r2SCAN+rVV10 run on Sc2MgBr6 (C2/m) finished: DOS near EF (about ±0.4 eV) = 0.492 states/eV per atom